Calculated properties

derived from the RPA on formation and cohesion (on PBEsol's orbitals) run on Al4Sr (I4/mmm, No. 139) finished: E_form(RPA) of the compound, normalized to one Sr atom = -1.36 eV